DFT results

When a N(O) center (6-fold site) in tetragonal Ca10Bi4O3 (I4/mmm) (sublattice concentration 1/6) is calculated with DFT-LDA (remark: doubtful), the energy of substitution is 2.2 eV.